Computed values

crystal, symmetry, case, functional, remark, result
a-InGaZnO4 with interstitial O, -, "at a site where it rests at charge 0 as a peroxide ion, with O bonded to Zn at 1.97 Å, Zn at 2.02 Å, In at 2.52 Å, and O bonded to Ga at 1.92 Å, In at 2.23 Å", HSE06 (relaxed in HSE06), "a learned potential made the glass; not checked against measurements, and a related check on crystals missed; the RPA puts such levels lower in energy; one site in one model", E_c − ε(0/2-) 0.82 eV
conversion of adsorbed CH3C(C)CCH3 and adsorbed oxygen into adsorbed CH3C(C)CCH2 and adsorbed OH on Ru(0001), -, -, harmonic transition-state theory on r²SCAN+rVV10//rev-vdW-DF2, the same calculation in rev-vdW-DF2 missed its lab check on barriers, "base-10 logarithm of the per-site forward rate constant in s⁻¹ at 200 °C and unit coverages -1.3; base-10 logarithm of the per-site forward rate constant in s⁻¹ at 300 °C and unit coverages 1.1; base-10 logarithm of the per-site forward rate constant in s⁻¹ at 400 °C and unit coverages 2.9; log10 k_b (s⁻¹ per site, unit coverages) at 300 °C 4.9"
"RuCp2 adsorbed on bare NiSi(010), in the setting Pnma, whose b is the shortest axis", -, "coverage 0.89 per nm², intact", rev-vdW-DF2, "not checked against measurements; may include a relaxation of the slab itself; the thin slab distorts; the surface is metastable, as it has a lower form; at best metastable, as a reacted form is lower in r2SCAN+rVV10", "E_slab+ads − E_slab − E_ads,free -0.68 eV"
dimer-reconstructed Si(100)-(2×1) surface with each dimer atom capped by one H, -, "etch step (*Si)2(*SiH)SiF + H2O2(g) → (*Si)2SiF(OH) + *SiH(OH) (H2O2 breaking the Si-Si dimer bond), 1.18 nm² cell", r²SCAN+rVV10, this method missed its lab check on barriers; a higher saddle may lie on the way; a lower path may exist; a structure isn't fully relaxed; other bonds change too, activation barrier from an intermediate 1.91 eV; transition-state energy vs. reactants at infinite separation 0.77 eV; reverse barrier from an intermediate 6.55 eV
"C2F4 adsorbed on silanol-terminated α-cristobalite SiO2(101), 4.9 single (non-geminal) silanols per nm²", -, "coverage 0.61 per nm², reacted: C2HOF4 (with OH from the surface, on Si)", rev-vdW-DF2//r²SCAN+rVV10, the same calculation in r2SCAN+rVV10 missed its lab check; other products may be lower, "energy of reactive adsorption from the gas phase, negative for exothermic adsorption -0.61 eV"
"thermal ALD of Mo on Mo(321) from MoH2Cp2, then O2, then H2", -, "doses: 10 Pa for 2 s then 100 Pa for 10 s then 100 Pa for 10 s, with 5 s purges", a mean-field microkinetic model on RPBE//rev-vdW-DF2 (worse than guessing on published processes), "this model missed its lab check; every site acts as a step edge in the model; the precursor already loosens a ligand as it lands; the model has no sink for the precursor's carbon, so any that stays limits growth; no sign that the precursor is stable; saturation is unsure, as dense layers rebuild the surface; near this end, the outcome rests on a by-product's vapour pressure, which is very unsure; near this end, etching may be this functional's error", T_max of the ALD window (temperature scan from 50 to 400 °C) 325 °C
"the aqueous cleavage of the Si-H bond of Si-H at a corner of a ten-atom cage cut from silicon and capped with H, as on a (111) face (a cluster model of silicon) by HF2⁻", -, "3 further explicit waters, etchant at 1 mol/L, associative path", ωB97M-V/SMD//B3LYP-D4, this method missed its lab check, "gas-phase ΔE_el part of the activation Gibbs energy at 25 °C 9.3 kJ/mol; ΔΔG‡_solv (continuum model, 25 °C) 67.2 kJ/mol; ZPE part of the Gibbs barrier (25 °C) -3.8 kJ/mol; thermal enthalpy contribution to ΔG‡ at 25 °C 4.1 kJ/mol; −TΔS contribution to ΔG‡ at 25 °C 46.7 kJ/mol"
InGaZnO4 (R3m) with Sb on 6.25% of the Zn sites (7.7×10²⁰ cm⁻³), -, "crystal with Ga and Zn in separate layers, periodic array of neutral dopants, at the undoped r2SCAN lattice, site symmetry m, no spin-orbit coupling", TASK on r²SCAN geometries, the same calculation in HSE06 missed its lab check; the Fermi level is uncertain, E_F − E_V 3.681 eV; blue shift of the absorption edge 1.013 eV
"one palladium atom on an unsupported hexagonal BN monolayer with a 21.8° tilt boundary of five- and seven-membered rings, with B-B bonds", -, -, HSE06+rVV10 on r²SCAN+rVV10 geometries, the same calculation in r2SCAN+rVV10 missed its lab check, "binding energy at the most stable site, relative to the free atom (positive = bound) 1.45 eV; transition-state energy relative to the isolated atom, for passage through the sheet 2.55 eV; ΔE_min (ref. adatom on pristine sheet) -0.46 eV; transition-state energy for passing through the sheet, relative to an adatom on the pristine sheet 3.54 eV"
"indium zinc oxide (amorphous, 1 In per 2 Zn)", -, "O atom (bonded to 1 In and 3 Zn; 3.05 Å from the defect) at an O vacancy holding one H (charge +1; as H on metal; the missing O was bonded to 1 In and 3 Zn; nearest metals Zn at 1.6 Å, Zn at 2.3 Å, In at 2.3 Å, Zn at 2.9 Å and Zn at 3.6 Å)", r2SCAN meta-GGA, such values missed their lab check; a learned potential made the glass; includes a lasting rearrangement of the glass, C_Q (e²qQ/h) of ¹⁷O -2.21 MHz; EFG asymmetry parameter η 0.49
"indium gallium oxide (amorphous, 2 In per 1 Ga)", -, "O atom (bonded to 2 In and 1 Ga; 3.92 Å from the defect) at interstitial H (charge +1; as a hydroxyl; nearest metals Ga at 2.5 Å, Ga at 2.6 Å, In at 2.7 Å, In at 2.8 Å and In at 2.9 Å)", r2SCAN meta-GGA, such values missed their lab check; a learned potential made the glass, C_Q (e²qQ/h) of ¹⁷O 5.01 MHz; EFG asymmetry parameter η 0.65
a-Al2O3 (7.2 OH/nm²), -, "reaction O-H* + Ru(EtCp)2 → O-Ru(EtCp)* + EtCpH (Ru(EtCp)2 = bis(ethylcyclopentadienyl)ruthenium) at a full inhibitor layer of aniline (bound by aniline + OH* → C6H6N* + H2O; 4.5 per nm²), 1.11 nm² cell", rev-vdW-DF2//r²SCAN+rVV10, "not checked against measurements; from a constrained structure, not a true saddle; one patch of a glass that a learned potential made; the slab has a lower form", "E_TS − E(separated reactants) 8.73 eV; activation barrier from the adsorbed state 9.34 eV; ΔE_TS, inhibited minus uninhibited surface, each at its best site 7.80 eV"
amorphous 1:1:4 indium-gallium-zinc oxide, -, "Zn atom (bonded to 4 O at 1.89 to 2.05 Å), defect-free, quenched sample 2", r2SCAN meta-GGA, such values missed their lab check; a learned potential made the glass, ⁶⁷Zn NQCC (C_Q) -22.0 MHz; EFG asymmetry parameter η 0.24
isolated neutral C–Ge diatomic system, -, "lowest electronic state found, head-on collision, by centre-of-mass energy", scalar-relativistic CCSD(T), not checked against measurements, minimum interatomic separation R_min in a collision at 1000 eV 0.3657 Å; minimum interatomic separation R_min in a collision at 3000 eV 0.2228 Å
"aqueous conversion of [CeF(OH)(H2O)6]²⁺ (square antiprismatic, singlet) to [CeF(OH)(H2O)7]²⁺ (tricapped trigonal prismatic, singlet)", -, balanced by liquid water, r²SCAN-D4/SMD//B3LYP-D4 with no outer waters, not checked against measurements, ΔG⦵ at 25 °C 11.7 kJ/mol
perovskite-phase SrTiO3 with 1 zinc substituted for titanium and 1 oxygen vacancy for every 8 formula units, -, "lowest arrangement found, stress-free, space group P1, pseudocubic axes a ≤ b ≤ c, single domain at 0 K and fixed strain", DFT (PBEsol), "the same calculation in r2SCAN+rVV10 missed its lab check; the cell is polar, so this may be a frozen ferroelectric's response; omits the quantum motion that keeps real SrTiO3 non-polar", "dielectric constant along c between fields of ±1 MV/cm 204; induced polarization at 1 MV/cm in the stiffer direction along the c axis 16.52 μC cm⁻²; W_st at 1 MV/cm (along c, stiffer sense) 6.55 J/cm³; P_ind (1 MV/cm, c axis, softer polarity) 19.47 μC cm⁻²; U_stored (E = 1 MV/cm, E ∥ c, softer polarity) 6.64 J/cm³"
monoclinic ZrO2, P21/c, "interstitial O, charge +1, spin 1/2, about C1 symmetry, nucleus: O with 3 Zr at 2.07 to 2.15 Å and 1 O at 2.24 Å, 2.24 Å from the atom with the most spin", HSE06 hybrid DFT, this charge is never the stable one, p-orbital spin population in the atom's PAW sphere 0.145 electrons
the gas-phase dissociative ionization e⁻ + LuS → Lu⁺ + S + 2 e⁻, -, -, PBE0-D3(BJ)//ωB97X-D3(BJ), not checked against measurements, reaction threshold energy from thermochemistry at 0 K 10.81 eV
gaseous AsFCl⁻, -, "singlet, anion of: chlorofluoroarsenic", PBE0-D3(BJ)//ωB97X-D3(BJ), -, electronic energy of the triplet state with respect to the singlet state 0.05 eV
aqueous cleavage of the Si-O bond of Si(OSiH3)3-OH (a cluster model of SiO2) by OH⁻, -, "3 further explicit waters, etchant at 1 mol/L, associative path", ωB97M-V/C-PCM//B3LYP-D4, this method missed its lab check, "Gibbs free energy of the reactant complex relative to the separated reactants at 25 °C -21.8 kJ/mol; free energy of TS1 with respect to the isolated reactants at 25 °C (Si–O formation with 2 H transfers) 41.1 kJ/mol; ΔG of the adduct intermediate with respect to the separate reactants at 25 °C -7.7 kJ/mol; ΔG‡ of TS2 (Si–O scission with 2 H transfers, 25 °C) measured from the separated reactants 39.0 kJ/mol; relative free energy of the product complex (PC) at 25 °C, with the sum of the isolated reactants set to zero -24.0 kJ/mol"
isolated neutral Sc–Bi diatomic system, -, "lowest electronic state found, positive if the Bi end is positive", scalar-relativistic r²SCAN, -, μ(R = 1.3 Å) -2.15 D; μ(R = 1.4 Å) -2.33 D; μ(R = 1.5 Å) -2.17 D; μ(R = 1.6 Å) -1.88 D; μ(R = 1.8 Å) -2.18 D; μ(R = 2 Å) -3.65 D
NiAs-type ILa, -, r2SCAN structure, r2SCAN meta-GGA, "the structure isn't fully relaxed; without dispersion, so weakly bound layers or chains may lie too far apart", average carrier speed at the Fermi level 4.78 ×10⁵ m/s
Ag in the symmetric tilt Σ3(112)/[1-10] GB of fcc Cu, -, "substituting on the most compressed Cu site, one solute atom per 0.63 nm²", r2SCAN meta-GGA, this method missed its lab check, energy change on moving the solute from a substitutional site in bulk Cu to the segregation site 0.22 eV
Co(CH3)Cl* → CoCl* + CH3* on Co(0001), -, -, rev-vdW-DF2, this method puts whole depositions too far uphill, "reaction energy relative to isolated adsorbed species, without coadsorbate interactions -0.01 eV"
an O vacancy with added H and F near the interface of amorphous SiO2 on amorphous InGaZnO4 (model 2), -, 5.7 Å into the amorphous SiO2 from interface 1, HSE06 hybrid DFT, one site in one model; not checked against measurements, binding energy (positive if bound) relative to a free H atom and a free F atom (charge 0 before and after) 7.92 eV; binding energy (positive if bound) relative to a free H atom and a free F atom (Fermi level at the VBM of amorphous InGaZnO4) 4.64 eV; binding energy (positive if bound) relative to a free H atom and a free F atom (Fermi level at mid-gap of amorphous InGaZnO4) 7.26 eV; binding energy (positive if bound) relative to a free H atom and a free F atom (Fermi level at the CBM of amorphous InGaZnO4) 7.92 eV
reaction chain-C6* → 2 CCC* on Ru/Si-terminated CsCl-type RuSi(110), -, chain-C6: a chain of bare carbon atoms, harmonic transition-state theory on rev-vdW-DF2, this method missed its lab check on barriers, "log10 k_f(200 °C) in s⁻¹ -4.9; log10 k_f(300 °C) in s⁻¹ -1.9; log10 k_f(400 °C) in s⁻¹ 0.3; log10 k_b (s⁻¹ per site, unit coverages) at 300 °C 4.9"
elementary step MoI2* + * → MoI* + I* on tetragonal MoSi2(112) with Si termination, -, -, rev-vdW-DF2, this method missed its lab check, E_a from the adsorbed reactant 0.37 eV
Hf0.5Zr0.5O2 (Pca2₁) doped with Ge at 6.25% of the cation sublattice, -, "(111) film at 0% biaxial strain, one quasi-random Hf15Zr15Ge2O64 cell, uniform polarization reversal with the polar and spacer layers swapping roles", HSE06 on r²SCAN+rVV10 geometries, "not checked against measurements; may be too low, as this method's own top may lie elsewhere; another path to the same state is lower", ferroelectric switching barrier 22.3 meV per formula unit
"otherwise H-covered Si(001)-2×1, with one C atom in the nearest like top site that isn't bonded to the site", -, "reaction Cl* + H* → HCl(g) (recombinative desorption) at the two atoms of one dimer (Si-Cl and Si-H), 2.36 nm² cell", HSE06-D3(BJ)//r²SCAN+rVV10 with a ωB97M-V cluster correction, not checked against measurements, "ΔE to the non-interacting products (reaction energy) 3.10 eV; reaction energy to the adsorbed products, before desorption 2.85 eV; desorption energy of the gaseous product 0.25 eV"
Pca2₁ HfO2 with 3.12% Gd on cation sites and 1.56% F on anion sites, -, "stress-free, one quasi-random Hf31GdO63F cell", DFT-LDA, -, "direction-averaged clamped-strain static permittivity 21.0; static dielectric tensor component ε_11 at fixed strain, with 1 along the long axis a 18.9; static dielectric constant along b at fixed strain 23.1; clamped static relative permittivity along the polar axis c 21.0"
amorphous 4:2:3 indium-gallium-zinc oxide, -, "In atom (bonded to 5 O; 3.49 Å from the defect) at an O vacancy holding one H (charge +1; as H on metal; the missing O was bonded to 3 In and 1 Zn; nearest metals In at 2.1 Å, In at 2.3 Å, Zn at 2.4 Å, In at 2.7 Å and Zn at 3.1 Å)", HSE06 on r²SCAN geometries, "such values missed their lab check, which had only other elements; a learned potential made the glass", ¹¹⁵In quadrupolar coupling constant C_Q 143 MHz
cubic Al3Sc, Pm-3m, "suspended (110)-oriented film, 1.88 nm in thickness,, 13 atomic layers, both faces Al-terminated, 300 K, current along [001]", r2SCAN meta-GGA, not checked against measurements, width-normalised Sharvin conductance G_Sh/W 12.3 G₀/nm; specific ballistic conductance G_b/A 0.509 ×10¹⁵ S/m²; ballistic conductance per unit area relative to bulk 0.876; (σ/τ)/(σ/τ)_bulk at equal constant τ 0.608